First-principles data

When the gas-phase EI fragmentation NbCl5(PH3) + e⁻ → [NbCl4(PH3)]⁺ + Cl + 2e⁻ is calculated with ωB97M-V//ωB97X-D3(BJ) (remark: not checked against measurements), the 0 K thermochemical threshold energy is 10.36 eV. We ran CCSD(T)//ωB97X-D3(BJ) on the gas-phase dissociative ionization e⁻ + Al(iBu) → Al⁺ + iBu + 2 e⁻ (remark: not checked against measurements) and found that its 0 K thermochemical threshold energy is 8.78 eV. We ran B2GP-PLYP-D3(BJ)//ωB97X-D3(BJ) on the electron-impact fragmentation of GeS2 gas into the cation GeS⁺ and the atomic anion S⁻ (remark: not checked against measurements) and found that its 0 K thermochemical threshold energy is 10.61 eV. We ran B2GP-PLYP-D3(BJ)//ωB97X-D3(BJ) on the electron-impact fragmentation of YCl3(CO) gas into the cation YCl2(CO)⁺ and the atomic anion Cl⁻ (remark: not checked against measurements) and found that its 0 K thermochemical threshold energy is 8.10 eV. When the gas-phase ion-pair formation e⁻ + Hmmp → mmp⁺ (rearranged) + H⁻ + e⁻ (parent molecule: 1-methoxy-2-methyl-2-propanol, mmp: 1-methoxy-2-methyl-2-propoxyl radical) is calculated with r2SCAN-D4//ωB97X-D3(BJ) (remark: not checked against measurements), the 0 K thermochemical threshold energy is 9.15 eV. We ran r2SCAN-D4//ωB97X-D3(BJ) on the gas-phase EI fragmentation RhClBr + e⁻ → [RhCl]⁺ + Br + 2e⁻ (remark: not checked against measurements) and found that its 0 K thermochemical threshold energy is 11.77 eV. We ran ωB97M-V//ωB97X-D3(BJ) on the gas-phase dissociative ionization e⁻ + AsH2(SiMe3) → AsH2 + SiMe3⁺ + 2 e⁻ (remark: not checked against measurements) and found that its 0 K thermochemical threshold energy is 9.04 eV. When the gas-phase dissociative electron attachment e⁻ + P(iPr)Cl2 → PCl2⁻ + iPr is calculated with B2GP-PLYP-D3(BJ)//ωB97X-D3(BJ) (remark: not checked against measurements), the 0 K thermochemical threshold energy is 1.23 eV. We ran B2GP-PLYP-D3(BJ)//ωB97X-D3(BJ) on the gas-phase dissociative electron attachment e⁻ + Zr(CH2Ph)Cl3 → ZrCl3 + CH2Ph⁻ (remark: not checked against measurements) and found that its 0 K thermochemical threshold energy is 2.03 eV. We ran B2GP-PLYP-D3(BJ)//ωB97X-D3(BJ) on the gas-phase dissociative electron attachment e⁻ + Pt(acac)2 → Pt(acac) + acac⁻ (acac: acetylacetonato) (remark: not checked against measurements) and found that its 0 K thermochemical threshold energy is 2.22 eV. When the gas-phase ion-pair formation e⁻ + Ni(OH)(Me-amd) → Ni(Me-amd)⁺ + OH⁻ + e⁻ (Me-amd: N,N'-dimethylacetamidinato) is calculated with PBE0-D3(BJ)//ωB97X-D3(BJ) (remark: not checked against measurements), the 0 K thermochemical threshold energy is 8.53 eV. We ran ωB97M-V//ωB97X-D3(BJ) on the gas-phase EI fragmentation TaCl5(CO) + e⁻ → [TaCl4(CO)]⁺ + Cl + 2e⁻ (remark: not checked against measurements) and found that its 0 K thermochemical threshold energy is 10.76 eV. When the gas-phase dissociative ionization e⁻ + SnH3(iPr) → SnH3 + iPr⁺ + 2 e⁻ is calculated with ωB97M-V//ωB97X-D3(BJ) (remark: not checked against measurements), the 0 K thermochemical threshold energy is 9.80 eV. We ran ωB97M-V//ωB97X-D3(BJ) on the electron-impact fragmentation of RhCl(CO) gas into the cation Rh(CO)⁺ and the atomic anion Cl⁻ (remark: not checked against measurements; a ground state's spin is unsure) and found that its 0 K thermochemical threshold energy is 7.38 eV. When the gas-phase EI fragmentation WSF3 + e⁻ → [WSF2]⁺ + F + 2e⁻ is calculated with PBE0-D3(BJ)//ωB97X-D3(BJ) (remark: not checked against measurements), the 0 K thermochemical threshold energy is 13.59 eV. We ran PBE0-D3(BJ)//ωB97X-D3(BJ) on the reaction B(CF3)Cl2(g) + e⁻ → BCl2⁺(g) + CF3⁻(g) + e⁻ (remark: not checked against measurements) and found that its 0 K thermochemical threshold energy is 10.03 eV.